Crystal & Functional & Shortest N-Co distance (adsorbate N, surface Co) [angstrom] & r(C–H) within the adsorbate [angstrom] & r(C–C) within the adsorbate [angstrom] & Longest C–N bond in the adsorbed species [angstrom] & Longest N–H bond in the adsorbed species [angstrom] \\
\hline
CH$_{3}$C(N)NH$_{2}$ on the (0001) surface of cobalt & rev-vdW-DF2 & 1.90 & 1.10 & 1.50 & 1.35 & 1.02 \\